DFT results

r2SCAN+U predicts that corundum-type Co4Nb2O9 (temperature: 600 K) has a frequency below which heat is carried in 100 nm grains (50%) of 72 cm-1 and a frequency below which heat is carried in 100 nm grains (90%) of 204 cm-1.

PBEsol + spin-orbit coupling gives TaW3 (P2/m, monoclinic) a resistivity at 300 K of 4.6 μΩ cm.

HSE06 + spin-orbit coupling predicts that electron carriers in LaCoAl4 (Pmma, orthorhombic) has a Seebeck coefficient at 300 K (doping 1e+18 per cm³) of -11 μV/K, a Seebeck coefficient at 300 K (doping 1e+19 per cm³) of -11 μV/K, a Seebeck coefficient at 300 K (doping 1e+20 per cm³) of -15 μV/K and a Seebeck coefficient at 300 K (doping 1e+21 per cm³) of -30 μV/K.

r2SCAN and r2SCAN+rVV10 predicts that antifluorite sodium selenide (Fm-3m, cubic) has an electronic permittivity of 3.52, an ionic permittivity of 2.81, a refractive index of 1.88, a birefringence of 0.000, a reflectance below the gap of 0.093 and an electronic polarisability of 8.39 Å³ per formula unit.